* Mg2Rh (I4/mmm): DFT (r2SCAN) calculated density 4.97 g/cm^3, signed distance to the hull of all other phases (positive above) -35 meV/atom, E_coh per atom 3.38 eV atom⁻¹, D(EF) 0.30 per eV per atom
* Tb2Ti2O5S2 (I4/mmm): DFT-PBE calculated density 5.56 g/cm^3, signed distance to the hull of all other phases (positive above) -38 meV/atom
* LaCuO3 (Pm-3m): hybrid DFT (HSE06) theoretical band gap Eg 1.56 eV
* CuSO4·H2O (P-1): DFT-PBE magnetic moment per atom 0.00 Bohr magnetons per atom
* Cs2NiSb2 (Pnma): DFT (r2SCAN) volume per atom 40.3 A^3/atom
* CsCl-type RbBr (Pm-3m): r²SCAN+rVV10 G-modulus 12 GPa, Young's modulus 30 GPa [measured: RbBr (Fm-3m): shear modulus 6.5 GPa (298 K, Hill average of single-crystal elastic constants, ultrasonic); RbBr (NaCl structure, Fm-3m): Young's modulus 16.71 GPa (polycrystal, 298 K, Voigt-Reuss-Hill average of single-crystal constants, from single-crystal elastic constants)]
* Gd3HgN (Pm-3m): DFT (r2SCAN) G-modulus 58 GPa, Young's modulus 142 GPa
* BiIrSe2S (Pnma): hybrid DFT (HSE06) theoretical band gap Eg 1.25 eV
* RbClF4 (P4/mmm): r²SCAN+rVV10 magnetic moment per atom 0.00 Bohr magnetons per atom
* CsScTi2O6 (C2/m): r²SCAN+rVV10 formation energy from the elements -3.36 eV atom⁻¹
* SiH4 (P21/c): r²SCAN+D3 theoretical band gap Eg 6.63 eV
* Rb3AuS2 (R-3c): hybrid DFT (HSE06) theoretical Eg (direct) 3.32 eV
* BaTa2O6 (P63/mcm): DFT (r2SCAN) magnetic moment per atom 0.00 Bohr magnetons per atom
* NpSi2 (I41/amd): DFT (r2SCAN) formation energy from the elements -0.55 eV atom⁻¹
* Mn2Co2N (P4/mmm): DFT (r2SCAN) compression modulus 132 GPa
* Ca3MgCo2Ni6 (Pm): DFT (r2SCAN) calculated density 5.76 g/cm^3, E_coh per atom 3.84 eV atom⁻¹, D(EF) 0.573 per eV per atom
* RbLiSO4 (Pna21): PBE0 magnetic moment per atom 0.00 Bohr magnetons per atom
* GeP2 (Pnma): DFT (r2SCAN) formation energy from the elements -0.02 eV atom⁻¹
* La3Ni2Zn6 (Immm): DFT-PBE magnetic moment per atom 0.00 Bohr magnetons per atom
* PbCrO3 (Pnma): a test of r²SCAN+U's magnetic order (no splitting calculated) HSE06 mean altermagnetic band splitting 0.000 eV
* GdHS (P-6m2): DFT (r2SCAN) volume per atom 15.7 A^3/atom
* Ta2Os (I4/mmm): DFT-PBE formation energy from the elements -0.28 eV atom⁻¹
* cubic double perovskite Ba2MgOsO6: DFT (r2SCAN) formation energy from the elements -2.47 eV atom⁻¹
* GdYB8 (Cmmm): DFT (r2SCAN) calculated density 5.41 g/cm^3, signed distance to the hull of all other phases (positive above) 0 meV/atom, E_coh per atom 6.42 eV atom⁻¹, D(EF) 0.10 per eV per atom